Calculated properties

We ran r²SCAN on a (100)-oriented Al₃V surface (#139) (D022 structure, 16.8 Å slab, relaxed in the 1×1 cell, cut between atomic planes 1.87 Å apart, with V and Al outermost on both sides) (remark: r2SCAN probably overstates the clean faces' magnetism) and found that its E_vac − E_F is 4.5 eV.